{"formula": "Ca2Sc2Sb2P", "sg": "No. 139", "xc": "HSEsol", "DOS within ~0.4 eV of EF [states/eV per atom]": 0.544}
{"formula": "AgBiSTe", "sg": "No. 129", "case": "tin incorporated on the bismuth sublattice, 1 of 8 replaced", "xc": "PBEsol", "DOS within ~0.4 eV of EF [states/eV per atom]": 0.363}
{"formula": "CrSi2-type niobium digermanide", "case": "neutral germanium vacancy, 27-atom host supercell", "xc": "PBEsol", "DOS within ~0.4 eV of EF [states/eV per atom]": 0.385}
{"formula": "A15 Nb3Pt", "sg": "Pm-3n", "case": "Mo substituting for Pt, 1 in 8", "xc": "r2SCAN+SOC", "DOS within ~0.4 eV of EF [states/eV per atom]": 0.919}
{"formula": "MgTi5N6", "sg": "No. 12", "case": "molybdenum incorporated on the titanium sublattice (site 3 of 3), 1 of 15 replaced", "xc": "r2SCAN+SOC", "DOS within ~0.4 eV of EF [states/eV per atom]": 0.300}
{"formula": "VPd2Ag", "sg": "No. 123", "xc": "HSEsol", "DOS within ~0.4 eV of EF [states/eV per atom]": 0.603}
{"formula": "CrB-type scandium monosilicide", "sg": "No. 63", "case": "tantalum incorporated on the scandium sublattice, 1 of 14 replaced", "xc": "r2SCAN+SOC", "DOS within ~0.4 eV of EF [states/eV per atom]": 0.474}
{"formula": "Ni8B3C", "sg": "No. 89", "xc": "BEEF-vdW", "DOS within ~0.4 eV of EF [states/eV per atom]": 0.662}
{"formula": "CuZn2Al", "sg": "I4/mmm", "case": "neutral Cu-on-Al antisite, 36-atom cell", "xc": "PBEsol", "DOS within ~0.4 eV of EF [states/eV per atom]": 0.330}
{"formula": "Mg2ScTiRh2Pt2", "sg": "P-42m", "xc": "PBEsol", "DOS within ~0.4 eV of EF [states/eV per atom]": 0.537}
{"formula": "Ta2Fe3Ga", "sg": "No. 194", "xc": "r2SCAN", "DOS within ~0.4 eV of EF [states/eV per atom]": 0.672, "spin polarization near the Fermi level [%]": 46.49, "maximum spin magnetic moment on a single atom [μ_B]": 2.066}
{"formula": "Ta4V2Si5", "sg": "No. 15", "xc": "LDA", "DOS within ~0.4 eV of EF [states/eV per atom]": 0.551}
{"formula": "U2Ir2Sn", "sg": "No. 127", "case": "neutral tin vacancy, 30-atom host supercell", "xc": "PBEsol", "DOS within ~0.4 eV of EF [states/eV per atom]": 2.259, "spin polarization near the Fermi level [%]": 36.82, "maximum spin magnetic moment on a single atom [μ_B]": 0.720}
{"formula": "BaNi4Ga6", "sg": "No. 187", "case": "neutral nickel vacancy (8-fold site), 33-atom host supercell", "xc": "PBEsol", "DOS within ~0.4 eV of EF [states/eV per atom]": 0.454}
{"formula": "tetragonal yttrium disilicide", "case": "titanium incorporated on the yttrium sublattice, 1 of 10 replaced", "xc": "HSE12s", "DOS within ~0.4 eV of EF [states/eV per atom]": 0.368}
{"formula": "HfIrGa5", "sg": "P4/mmm", "xc": "r2SCAN", "DOS within ~0.4 eV of EF [states/eV per atom]": 0.339}
{"formula": "La6Au3Cd2Cu10Sn9", "sg": "No. 5", "case": "dopant pair: middle", "xc": "r2SCAN+SOC", "DOS within ~0.4 eV of EF [states/eV per atom]": 0.402}
{"formula": "Hf2Mo2C3Si", "sg": "No. 156", "case": "iron incorporated on the molybdenum sublattice (site 3 of 4), 8.33% Fe doping", "xc": "PBEsol", "DOS within ~0.4 eV of EF [states/eV per atom]": 0.407}
{"formula": "bcc iron", "sg": "No. 229", "case": "tungsten on a lattice site, 1 of 32 replaced", "xc": "LDA", "DOS within ~0.4 eV of EF [states/eV per atom]": 0.983, "spin polarization near the Fermi level [%]": 25.24, "total spin magnetic moment of the cell [μ_B]": 66.53, "maximum spin magnetic moment on a single atom [μ_B]": 2.374}
{"formula": "La14InSn", "sg": "No. 123", "case": "neutral lanthanum vacancy (site 2 of 5), 32-atom host supercell", "xc": "PBEsol", "DOS within ~0.4 eV of EF [states/eV per atom]": 1.369}
{"formula": "VMo5Ge2", "sg": "No. 115", "case": "neutral oxygen in an interstitial position, 32-atom host supercell", "xc": "LDA", "DOS within ~0.4 eV of EF [states/eV per atom]": 0.520}
{"formula": "L12 TaIr3", "sg": "Pm-3m", "case": "Au substituting for Ir, 1 in 24", "xc": "r2SCAN", "DOS within ~0.4 eV of EF [states/eV per atom]": 0.352}
{"formula": "Sc8ZnPt15", "sg": "No. 5", "xc": "PBEsol", "DOS within ~0.4 eV of EF [states/eV per atom]": 0.272}
{"formula": "Mg3La4Ag", "sg": "No. 123", "case": "palladium incorporated on the silver sublattice, 1 of 4 replaced", "xc": "HSE06", "DOS within ~0.4 eV of EF [states/eV per atom]": 0.785}
{"formula": "ZrRhAs", "sg": "No. 62", "xc": "r2SCAN+D3(BJ)+SOC", "remark": "doubtful", "DOS within ~0.4 eV of EF [states/eV per atom]": 0.263}
{"formula": "Mg3In", "sg": "P63/mmc", "case": "neutral Mg-on-In antisite, 24-atom cell", "xc": "OFR2", "DOS within ~0.4 eV of EF [states/eV per atom]": 0.419}
{"formula": "Ta6MoC7", "sg": "C2/m", "xc": "r2SCAN+SOC", "DOS within ~0.4 eV of EF [states/eV per atom]": 0.321}
{"formula": "Rh3Sn4", "sg": "P-1", "xc": "HSE06", "DOS within ~0.4 eV of EF [states/eV per atom]": 0.387}
{"formula": "Ti2Ru3Ni2Al3", "sg": "No. 99", "case": "platinum incorporated on the nickel sublattice (next to 4 Al, 4 Ni, 2 Ru and 4 Ti), 1 of 8 replaced", "xc": "r2SCAN", "DOS within ~0.4 eV of EF [states/eV per atom]": 0.349}
{"formula": "Pd5SnSi", "sg": "P4/mmm", "case": "Zn substituting for Si, 1 in 4", "xc": "PBEsol", "DOS within ~0.4 eV of EF [states/eV per atom]": 0.287}
{"formula": "Sr2Ag3Zn4Sn", "sg": "No. 21", "xc": "r2SCAN", "DOS within ~0.4 eV of EF [states/eV per atom]": 0.432}
{"formula": "L12 Pt3Sn", "sg": "No. 221", "case": "gold incorporated on the tin sublattice, 1 of 8 replaced", "xc": "r2SCAN", "DOS within ~0.4 eV of EF [states/eV per atom]": 0.484}